{"formula": "intermetallic Ta2W6NbCr", "sg": "#38", "xc": "hybrid DFT (HSE06)", "remark": "doubtful: it includes the strain energy of another functional's geometry", "enthalpy of formation [eV atom⁻¹]": 0.08}
{"formula": "Ca3Sc4O9", "sg": "R3", "xc": "vdW-DF-C09", "remark": "doubtful: it includes the strain energy of another functional's geometry", "enthalpy of formation [eV atom⁻¹]": -3.63}
{"formula": "intermetallic RhCo2Cu2Al", "sg": "#44", "xc": "rMS-RPBEl", "remark": "doubtful: it includes the strain energy of another functional's geometry", "enthalpy of formation [eV atom⁻¹]": -0.05}
{"formula": "As2Gd6P3Te", "sg": "#12", "xc": "MACE-MPA-0 (machine-learned potential)", "enthalpy of formation [eV atom⁻¹]": -1.59}
{"formula": "ordered Cs1.5Rb0.25K0.25HgP", "sg": "#8", "xc": "DFT (LDA)", "remark": "doubtful: it includes the strain energy of another functional's geometry", "enthalpy of formation [eV atom⁻¹]": -0.22}
{"formula": "zinc tantalum niobium antimonide (ZnTaNbSb3)", "sg": "#24", "xc": "PET-OMat-S (machine-learned potential)", "enthalpy of formation [eV atom⁻¹]": -0.15}
{"formula": "ordered Hf0.5Ti0.5ZrO", "sg": "#8", "xc": "DFT (r2SCAN)", "enthalpy of formation [eV atom⁻¹]": -1.88}
{"formula": "scandium titanium copper silicide (ScTiCu2Si2)", "sg": "#11", "xc": "SG4", "remark": "doubtful: it includes the strain energy of another functional's geometry", "enthalpy of formation [eV atom⁻¹]": -0.67}
{"formula": "cubic perovskite BaNbO3", "sg": "Pm-3m", "xc": "DFT (r2SCAN)", "enthalpy of formation [eV atom⁻¹]": -3.17}
{"formula": "KBiHf2O6", "sg": "R3", "xc": "MACE-MPA-0 (machine-learned potential)", "enthalpy of formation [eV atom⁻¹]": -2.85}
{"formula": "intermetallic ScMn3Pt12", "sg": "#123", "xc": "MACE-MPA-0 (machine-learned potential)", "enthalpy of formation [eV atom⁻¹]": -0.55}
{"formula": "intermetallic TaCo5Al4", "sg": "#123", "xc": "DFT (r2SCAN)", "enthalpy of formation [eV atom⁻¹]": -0.47}
{"formula": "copper calcium telluride (Cu3CaTe4)", "sg": "#215", "xc": "DFT (PBEsol)", "enthalpy of formation [eV atom⁻¹]": -0.16}
{"formula": "scandium lanthanum ruthenium oxide (ScLaRu2O6)", "sg": "#12", "xc": "DFT (r2SCAN)", "enthalpy of formation [eV atom⁻¹]": -2.06}
{"formula": "intermetallic SrCuSn", "sg": "#194", "xc": "DFT (PBEsol)", "enthalpy of formation [eV atom⁻¹]": -0.40}
{"formula": "intermetallic VSn2", "sg": "#180", "xc": "DFT (r2SCAN)", "enthalpy of formation [eV atom⁻¹]": 0.16}
{"formula": "tin cadmium zinc selenide (SnCd2ZnSe4)", "sg": "#1", "xc": "DFT (PBEsol)", "enthalpy of formation [eV atom⁻¹]": -0.46}
{"formula": "Zr2V2Ge3", "sg": "C2/m", "xc": "DFT (r2SCAN)", "enthalpy of formation [eV atom⁻¹]": -0.40}
{"formula": "intermetallic W8Pt", "sg": "#139", "xc": "hybrid DFT (HSE06)", "enthalpy of formation [eV atom⁻¹]": 0.13}
{"formula": "zirconium titanium aluminum arsenide (ZrTi5AlAs2)", "sg": "#38", "xc": "hybrid DFT (HSE06)", "enthalpy of formation [eV atom⁻¹]": -0.69}
{"formula": "In5Ga3Sb4As4", "sg": "R3m", "xc": "DFT (r2SCAN)", "enthalpy of formation [eV atom⁻¹]": -0.26}
{"formula": "intermetallic Mg5AgIn", "sg": "#123", "xc": "DFT (LDA)", "remark": "doubtful: it includes the strain energy of another functional's geometry", "enthalpy of formation [eV atom⁻¹]": -0.14}
{"formula": "C4Si3W", "sg": "#160", "xc": "DFT (LDA)", "remark": "doubtful: it includes the strain energy of another functional's geometry", "enthalpy of formation [eV atom⁻¹]": 0.02}
{"formula": "cesium yttrium thallium telluride (CsY2TlTe4)", "sg": "#187", "xc": "MS2", "remark": "doubtful: it includes the strain energy of another functional's geometry", "enthalpy of formation [eV atom⁻¹]": -1.29}